First-principles data

zinc-blende SiGe in F-43m, P on Ge's site next to Sb on Si's site, an ordered alloy, charge +1, spin 1/2, about C3v symmetry, nucleus: Si with 4 Ge at 2.38 to 2.40 Å, 6.44 Å from the atom with the most spin, mean of 3 alike by DD-PBE0 on HSE06 geometries (remark: rough, as it's sensitive to the k-mesh; the isotropic part lacks core polarization) → isotropic hyperfine constant a(²⁹Si) -15.4 MHz, b(²⁹Si) (A∥ = a + 2b) -1.10 MHz
amorphous In-Zn oxide (In:Zn = 5:1), O atom (bonded to 3 In; to 4 In without the defect; 1.76 Å from the defect) at an O vacancy (charge +2; the missing O was bonded to 3 In; nearest metals In at 1.9 Å, In at 2.1 Å, In at 3.0 Å, In at 3.6 Å and In at 3.7 Å) by HSE06 on r²SCAN geometries (remark: such values missed their lab check; a learned potential made the glass; includes a lasting rearrangement of the glass) → NQCC C_Q for ¹⁷O 6.39 MHz
amorphous GaZnO_x (Ga/Zn = 5/1), O atom (bonded to 3 Ga; 2.91 Å from the defect) at an O vacancy (charge +2; the missing O was bonded to 3 Ga and 1 Zn; nearest metals Zn at 2.3 Å, Ga at 2.4 Å, Ga at 2.5 Å, Ga at 2.6 Å and Ga at 3.2 Å) by LAK on r²SCAN geometries (remark: such values missed their lab check; a learned potential made the glass; includes a lasting rearrangement of the glass) → NQCC C_Q for ¹⁷O 3.91 MHz
amorphous In-Ga-Zn oxide (In:Ga:Zn = 2:3:1), Ga atom (neighbours O at 1.84, 1.86 and 1.93 Å; H at 1.58 Å; nearest metal In at 2.90 Å; 1.58 Å from the defect) at an O vacancy with one H 6.0 Å away (charge -1; as H on metal; the missing O was bonded to 1 In and 2 Ga; the metals nearest to the vacant site are In at 2.0 Å, Zn at 2.3 Å, Ga at 2.5 Å, Ga at 3.0 Å and In at 3.1 Å) by r2SCAN (remark: not checked against measurements; a learned potential made the glass; it may ionize in a larger cell; metals trap two of the electrons, and in HSE06 such forms are almost never as stable as charge +1; without the cell's charged background, about 0.2 eV higher per unit of positive charge; with the core hole its sign may differ) → initial-state Ga 1s binding energy relative to the average for gallium in the defect-free film 0.29 eV, change in the atom's initial-state Ga 1s binding energy on introducing the defect 0.03 eV
HiPr-amd adsorbed on Al/Cu-terminated η2-CuAl(001) (axes b < c < a), HiPr-amd: N,N'-diisopropylacetamidine by optB88-vdW//rev-vdW-DF2 (remark: the same calculation in rev-vdW-DF2 missed its lab check on binding energies) → harmonic Gibbs free energy of adsorption at 10 Pa and 200 °C -0.61 eV, harmonic Gibbs free energy of adsorption at 10 Pa and 300 °C -0.27 eV, harmonic Gibbs free energy of adsorption at 10 Pa and 400 °C 0.05 eV
interstitial H in non-crystalline In-Mg oxide of metal ratio In:Mg = 5:1, 145-atom supercell, sample 3 by DD-PBE0 + transition-state theory with r²SCAN prefactors (remark: a learned potential made the glass; the activation energy is too high, to judge by measurements on In-Ga-Zn oxides) → log10 of the defect diffusion coefficient in cm²/s for charge state +1 at 100 °C -18.6, log10 of the defect diffusion coefficient in cm²/s for charge state +1 at 200 °C -14.9, log10 of the defect diffusion coefficient in cm²/s for charge state +1 at 300 °C -12.5, log10 of the defect diffusion coefficient in cm²/s for charge state +1 at 400 °C -10.9
amorphous phase of Nb2O5, one triplet O2 molecule, site of lowest insertion energy in one supercell, nearest atom of the unperturbed glass 1.17 Å from its center, tightest contact O–O 2.67 Å, thermal motion neglected by r²SCAN+rVV10 (remark: a learned potential made the glass; bonds of the glass change; the search can miss sites where the gas takes an electron or reacts; counted from a lower form of the glass) → harmonic vibrational frequency of the guest's highest mode with the glass atoms frozen 1600 cm⁻¹, 2nd highest harmonic normal-mode frequency of the gas species with the glass network fixed 180 cm⁻¹, guest harm. vib. freq. (3rd highest, glass fixed) 170 cm⁻¹, 4th highest guest harmonic frequency in the frozen-host approximation 150 cm⁻¹, 5th highest guest harmonic frequency in the frozen-host approximation 100 cm⁻¹, 6th highest guest harmonic frequency in the frozen-host approximation 90 cm⁻¹
a-InGaZnO (In:Ga:Zn = 1:4:1), Zn atom (bonded to 4 O; 3.65 Å from the defect) at an O vacancy with one H 3.1 Å away (charge -1; as H on metal; the missing O was bonded to 3 Ga; the metals nearest to the vacant site are Ga at 1.6 Å, Ga at 2.3 Å, Ga at 2.6 Å, Ga at 3.0 Å and Zn at 3.2 Å) by r2SCAN (remark: such values missed their lab check; a learned potential made the glass; it may ionize in a larger cell; metals trap two of the electrons, and in HSE06 such forms are almost never as stable as charge +1; includes a lasting rearrangement of the glass) → nuclear quadrupole coupling constant C_Q of ⁶⁷Zn -10.8 MHz, electric field gradient asymmetry parameter 0.84
gaseous Mn(OH)(hfac)⁻, quintet, anion of: (hexafluoroacetylacetonato)(hydroxo)manganese by ωB97X-D3(BJ) → Hirshfeld partial charge on manganese 0.47 e, charge on the hydroxy group from Hirshfeld population analysis -0.38 e, Hirshfeld charge on the hexafluoroacetylacetonato ligand -1.09 e, Hirshfeld ρ_s(Mn) 4.60, Hirshfeld spin population on the hydroxo ligand 0.12, Hirshfeld spin population on the hexafluoroacetylacetonato ligand -0.72
a shorted capacitor of polar (Pca21) Hf0.5Zr0.5O2 (001) on Ti-ended TiN(111) and under RuAl(110), 8 cation planes thick, ordered alloy, rock-salt TiN and CsCl-type RuAl strained to fit the film, abrupt single-domain model, polarization counted from cubic fluorite, polarized away from the top interface by spin-polarized r²SCAN+rVV10 on geometries relaxed without spin (remark: the same calculation in HSE06 missed its lab check; the film became distorted at an interface) → n-type SBH (polarization away from the interface) 1.52 eV, electron SBH at the interface on the head side of the polarization vector 0.36 eV, hole injection barrier at the electrode from which the polarization points away 3.04 eV, E_F − E_V at the interface that the polarisation points towards 4.20 eV
amorphous GaZnO_x (Ga/Zn = 1/5), Zn atom (bonded to 4 O; 3.88 Å from the defect) (the higher in coupling of 2 such) at an O vacancy (charge 0; the missing O was bonded to 4 Zn; nearest metals Zn at 1.5 Å, Zn at 1.5 Å, Zn at 1.9 Å, Zn at 2.4 Å and Zn at 3.4 Å) by LAK on r²SCAN geometries (remark: such values missed their lab check; a learned potential made the glass) → nuclear quadrupole coupling constant C_Q of ⁶⁷Zn 17.1 MHz
interstitial-type H defect near the boundary of non-crystalline Y2O3 on non-crystalline SiO2, 3.8 Å from interface 1 in a-Y2O3, bonded to 1 O for q = +2 and to 3 Y for q = -1, E_F at the VBM of a-Y2O3, relative to H2 molecules by r2SCAN (remark: one site in one model; includes a wider rearrangement of the stack; a charge may be bound only by the small cell; its depth differs with its charge; not checked against measurements) → formation energy for a defect charge of +2 -2.58 eV
A-type La2O3, oxygen-oxygen pair (O_i–O_i), charge -1, spin 1/2, about C1 symmetry, nucleus: La with 7 O at 2.34 to 2.75 Å, 4.83 Å from the atom with the most spin by HSE06 (remark: this charge is never the stable one; the isotropic part lacks core polarization) → smallest-magnitude principal value of the ¹³⁹La hyperfine tensor 27.8 MHz, ¹³⁹La A-tensor principal component (intermediate in magnitude) 27.9 MHz, lanthanum-139 principal hyperfine constant A_zz (largest in magnitude) 46.5 MHz
Al-site Ta at the [1-10] symmetric tilt Σ3 (111) grain boundary in CsCl-type IrAl, 1 solute atom per 0.62 nm² by PBEsol (remark: not checked against measurements) → energy change on moving the solute from a substitutional site in bulk IrAl to the most stable segregation site -2.18 eV
NH2/H-terminated GaN(10-10) (NH2 on every top Ga, H on every top N) with 6.1 NH2 nm⁻² exchanged for F, 0.99 nm² slab cell by HSE06//r²SCAN+rVV10 → E_vac(modified) − E_vac(unmodified), each relative to the potential deep in the slab 2.69 eV
H-covered AlN(0001), reaction B(C2H5)3(g) + H* → B(C2H5)2* + C2H6(g) (exchange with a surface group; the molecule's C atom bonds to the surface group's H atom, and the rest of the molecule stays on the surface) at a surface Al atom, H on three of every four top atoms, 1.00 nm² cell by r²SCAN+rVV10 (remark: its k-points omit Γ, so the gap may be too wide) → ε_HOMO of the starting slab relative to the vacuum level -8.14 eV, slab LUMO energy relative to vacuum before the reaction step -4.11 eV, vacuum-referenced highest occupied level of the reacted slab once any volatile product has desorbed -6.11 eV
clean Ru(0001), band of the symmetric C-H stretch of CH2 bonded to C and Zn (one mode per cell) at the reacting site before the step ZnEt* → Zn* + Et* (earlier: ZnEt2 dissociates at its bond to Et), 1.0 nm² per periodic cell by r²SCAN+rVV10 (remark: not checked against measurements) → I_IR per cell (E ⊥ surface) 8.3 km/mol
(P, Li) co-doped anatase TiO2 (3 P_Ti + 1 Li_Ti in 16 f.u.), lowest in energy of the arrangements tried, cell shape and volume relaxed, space group P1 by r²SCAN+rVV10 (remark: not checked against measurements) → maximum O displacement from the ideal position 0.78 Å
4H-SiC, magnesium-titanium pair (Mg_Si–Ti_Si), 4H polytype, charge -1, spin 1/2, on the quasi-cubic site of Si and the quasi-cubic site of Si, about C1 symmetry, nucleus: C with 3 Si at 1.85 to 1.87 Å and 1 Mg at 2.18 Å, with the most spin by r²SCAN on HSE06 geometries → atomic spin population (Voronoi partitioning) 0.514 electrons
Nb1 Si2 in P6_222, #180, silicon-site molybdenum (Mo_Si) by RPBE on r²SCAN geometries (remark: not checked against measurements) → Mo impurity formation energy, referenced to bulk Mo and bulk Si 2.34 eV
In_Si near the Si4O5N2/Si(001) interface, 3.4 angstroms inside the silicon from interface 1 by HSE06 (remark: one site in one model; shallow levels aren't counted) → thermodynamically stable charge state with the Fermi level at the Si valence band maximum 0.00 e, stable charge state with the Fermi level at the conduction band minimum of Si -1 e
α-quartz SiO2(0001) with 9.7 geminal silanols per nm², Cl atom (bonded to Si; one of 2 alike) of intact adsorbed SiCl2, coverage 0.70 per nm² by PBEsol ΔSCF on r²SCAN+rVV10 geometries (remark: not checked against measurements) → chemical shift ΔE_b of the chlorine 2p3/2 binding energy relative to chlorine bonded to silicon in SiCl2 vapour -1.64 eV
InGaZnO4 (amorphous, surface OH: 6.9 nm⁻²), band of the bend of CH bonded to two C and O (mixed with the umbrella of CH3 bonded to C; 2 modes per cell) at the reacting site after the step O-AlMe(OiPr)* + H2O → O-Al(OH)(OiPr)* + CH4 (earlier: AlMe2(OiPr) monomer binds at O-H and loses Me as CH4), 1.2 nm² per periodic cell by rev-vdW-DF2 (remark: such values missed their lab check in r2SCAN+rVV10; one small patch, and a learned potential made the glass; the product may have lower forms) → intensity-weighted centroid of the harmonic frequencies 1336 cm⁻¹
an extra Sn atom in porous organosilicate glass (SiCOH) with two methyl groups to three Si, charge 0, mean over cells' lowest sites by r2SCAN (remark: the glass is a bond-switching model) → atoms-in-molecules (AIM) charge on Sn 0.91 e, total spin moment M_tot 0.0 Bohr magnetons
HfO2(-111) (monoclinic, hydroxylated, 2.3 terminal OH + 2.3 bridging OH + 2.3 H2O per nm²), surface O atom (bonded to H and Hf, and to Mo of the adsorbate; accepting an H bond from O; 0.3 Å below the adsorbate-free surface's top heavy atom) beside intact adsorbed MoF6, surface coverage 0.76 nm⁻² by HSE06 ΔSCF on r²SCAN+rVV10 geometries (remark: its lab check passed, but had no case like this; a bond of the surface opens) → O 1s BE (vs. E_vac of the adsorbate-free surface, one-point calibration to experiment) 537.25 eV, O 1s relative binding energy (substrate line set to zero) 2.53 eV
cubic Sc2O3 in Ia-3, #206, manganese interstitial migration, path: the lowest for long-range travel, charge +3 by HSE06 (remark: a rival form or path lies close; not checked against measurements) → activation volume for migration (positive when the barrier increases with pressure) 5.7 Å³
monoclinic ZrO2 in P2_1/c, #14, zirconium-site platinum (Pt_Zr), spin-polarized, total moment 0 μB at charge state 0 and 1 μB at charge state -1 by DD-r²SCAN + one-dimensional multiphonon theory with HSE06 coupling (remark: one charge is never the lowest (negative U); the host also self-traps holes; other routes probably dominate; depends on where the coupling is taken; such values missed their lab check badly, and real capture can be far faster) → direct MPE hole capture cross section at 300 K (initial charge -1) 1.8e-22 cm²
a-InGaZnO (In:Ga:Zn = 4:1:1), In atom (bonded to 6 O at 2.07 to 2.27 Å), sample 7, generated by quenching, no defect introduced by HSE06 on r²SCAN geometries (remark: such values missed their lab check, which had only other elements; a learned potential made the glass) → ¹¹⁵In quadrupole coupling C_Q (eQV_zz/h) -238 MHz
bare Mo(110), Ti atom (bonded to 4 O) of intact adsorbed Ti(OiPr)4, coverage 0.65 per nm² by RPBE ΔSCF on r²SCAN+rVV10 geometries (remark: not checked against measurements; less sure for a transition metal in a compound) → core-level Ti 2p3/2 binding-energy shift (relative to Ti bonded to 4 O in gaseous Ti(OiPr)4, after adding the adsorbate-free surface's work function) -2.13 eV
amorphous In-Zn oxide (In:Zn = 1:5), O atom (bonded to 4 Zn; 3.57 Å from the defect) at an O vacancy holding one H (charge -1; as H on metal; the missing O was bonded to 4 Zn; nearest metals Zn at 1.7 Å, Zn at 1.8 Å, Zn at 1.9 Å, Zn at 2.1 Å and Zn at 3.2 Å) by r2SCAN (remark: not checked against measurements; a learned potential made the glass; it may ionize in a larger cell; metals trap two of the electrons, and in HSE06 such forms are almost never as stable as charge +1; without the cell's charged background, about 0.2 eV higher per unit of positive charge; with the core hole its sign may differ) → initial-state O 1s binding energy relative to the average for oxygen in the defect-free film 0.12 eV, change in the atom's initial-state O 1s binding energy on introducing the defect -0.04 eV
H3PO4-aided Si-O hydrolysis step in aqueous etching of Ga silicate (cluster model Si(OH)3-OGa(OH)2(H2O)), 3 extra explicit H2O, [etchant] = 1 M, associative alternative to the lowest pathway found by ωB97M-V/SMD//B3LYP-D4 (remark: this method missed its lab check; the metal has fewer neighbors than in many solids, so may react far more easily than its film; the metal may hold too few waters; forms with a further bridge, which can be much lower, were left out) → maximum Gibbs energy rise from the reactants or any minimum to a later transition state at 25 °C 64.5 kJ/mol
one iridium atom incorporated on the silicon sublattice of CoSi at 0.6 Å below the Co/Si-terminated (100) face by rev-vdW-DF2 (remark: this method missed its lab check on pure metals) → segregation energy E_seg with respect to the same type of site at a depth of 4.4 Å (negative if this site is favoured) -0.63 eV